First-principles data

We ran r2SCAN+rVV10 on a zero-bias junction of FE Hf₀.₅Zr₀.₅O₂(001) (Pca2_1) with O-terminated RuO₂(100) on both sides (8 cation planes thick, ordered alloy, rutile RuO2 strained to fit the film, abrupt single-domain model, polarization counted from cubic fluorite, with 1 O added for each outermost cation at its top interface, polarized toward the top interface, at the interface that the polarization points toward) (remark: not checked against measurements; the film reconstructed here) and found that its areal density of O-O bonds is 1.3 per nm², its shortest length of O-O bonds is 1.42 Å and its mean length of O-O bonds is 1.42 Å.